Simulation summary

OFR2 gives a cobalt-on-rhodium substitution (CoRh) in Mg4IrRhSn2 (#187) (1 in 4) an average DOS within approximately ±0.4 eV of the Fermi level of 0.424 states/eV per atom.
DFT (PBEsol) predicts that a neutral nitrogen vacancy (VN) in Sc3GaN (#221) (35-atom cell, from the pure elements) has a formation enthalpy of 5.14 eV.
DFT (r2SCAN) predicts that the (101) surface of SrRh2As2 (I4/mmm) (7.6 Å film) has an average DOS within approximately ±0.2 eV of the Fermi level of 0.291 states/eV per atom.
DFT (r2SCAN) gives ScZr6N8 (Fm-3m) (remark: doubtful) an average DOS within approximately ±0.4 eV of the Fermi level of 0.167 states/eV per atom.
DFT (PBEsol) predicts that Ga5PAs4 (Imm2) (remark: doubtful) has an average high-frequency dielectric constant of 13.78 and a direction-averaged n(0) of 3.712.
DFT (r2SCAN) gives the YCu4(001) surface (#139) (4.4 Å film) a surface energy per unit area of 1.22 J m⁻².
rSCAN predicts that a silicon-on-carbon substitution (SiC) in Ti2TlC MAX phase (1 in 8) (remark: doubtful: it includes the strain energy of another functional's geometry) has an energy of substitution of 3.05 eV.
AM05 gives a phosphorus-on-sulfur substitution (PS) (site 1 of 7) in In8SeS7 (#6) (1 in 14) (remark: doubtful: it includes the strain energy of another functional's geometry) an energy of substitution of 1.92 eV.
DD-r2SCANH predicts that a neutral potassium vacancy (VK) in KB2TaO6 (#31) (40-atom cell) (remark: doubtful: a hybrid seldom loses a moment, so this one has probably kept a false state from its start) has a calculated largest energy gap near the Fermi level of 5.833 eV, a calculated E_LUMO − E_HOMO of 0.000 eV, a M_tot per cell of 0.000 μ_B and a highest spin magnetic moment among all atomic sites of 0.132 μ_B.
hybrid DFT (HSE06) predicts that the CaNiAsN(100) surface (#129) (3.7 Å film) has an electron affinity (EA) of 3.05 eV.
DFT (r2SCAN) predicts that a sulfur-on-nitrogen substitution (SN) (next to 1 Si) in CaSc2SiN4 (#63) (1 in 16) has a lattice parameter a of 3.135 Å, a cell length b of 11.10 Å, a length of lattice vector c of 11.29 Å, an average distance from the dopant site to its nearest neighbor of 2.126 Å and an atomic volume change ΔΩ/Ω_0 of 3.848 %.
hybrid DFT (HSE06) gives the Ga4BP5(11-20) surface (#160) (3.7 Å film) a calculated band-gap energy of 2.43 eV.
HSE12s predicts that a phosphorus-on-selenium substitution (PSe) (4-fold site) in orthorhombic CuSe (1 in 18) has an average DOS within approximately ±0.4 eV of the Fermi level of 0.281 states/eV per atom.
r2SCAN+rVV10 predicts that the CrRh3(11-20) surface (#187) (5.3 Å film) has an average DOS within approximately ±0.2 eV of the Fermi level of 1.463 states/eV per atom.
MACE-MPA-0 (machine-learned potential) predicts that a neutral oxygen vacancy (VO) in Y6In2NO (#225) (40-atom cell, from the pure elements) has a formation enthalpy of 6.47 eV.
DFT (r2SCAN) predicts that a gallium-on-indium substitution (GaIn) (site 1 of 2) in In2Al4N5As (#156) (1 in 6) has a calculated E_LUMO − E_HOMO of 0.000 eV.
HISS predicts that a neutral carbon vacancy (VC) in YMnC2 (#194) (32-atom cell) has an average DOS within approximately ±0.4 eV of the Fermi level of 0.204 states/eV per atom, a spin polarisation near the Fermi level of -13.68 % and a highest spin magnetic moment among all atomic sites of 3.701 μ_B.
DFT (r2SCAN) predicts that a neutral boron-on-chlorine antisite defect (BCl) (4-fold site) in Sc4BBrCl4 (#12) (30-atom cell) has an average outward movement of the atoms coordinating the defect site of -0.314 Å and a maximum change in position of a host atom of 0.657 Å.
DFT (r2SCAN) predicts that the Mg2Pd3Sb(11-20) surface (#164) (4.5 Å film) has an avg. NN distance r_NN of 2.676 Å, a separation of the film's two opposite outermost atomic planes of 2.506 Å and a separation of the closest pair of atoms of 2.651 Å.
MACE-MPA-0 (machine-learned potential) gives Zn substituting for Al in Pt2Al (Pnma) (1 in 8) an energy of substitution of 1.36 eV.
SCAN gives Ba2LiAg3Ge4 (#115) (remark: doubtful: it includes the strain energy of another functional's geometry) a heat of formation of -0.36 eV per atom.
DFT (r2SCAN) predicts that an antimony-on-vanadium substitution (Sb(V)) in B2 VRu (#221) (1 in 16) has a spin polarisation near the Fermi level of 61.93 %, a M_tot per cell of 12.91 μ_B and a highest spin magnetic moment among all atomic sites of 1.221 μ_B.
DFT (PBEsol) gives the (010) surface of Ag2AuGaF6 (C2/m) (17.1 Å film) a surface energy per unit area of 0.24 J m⁻².
hybrid DFT (HSE06) predicts that the (100) surface of Cs2OsO2Cl4 (I4/mmm) (3.6 Å film) has an avg. NN distance r_NN of 2.397 Å, a separation of the film's two opposite outermost atomic planes of 3.400 Å and a separation of the closest pair of atoms of 1.721 Å.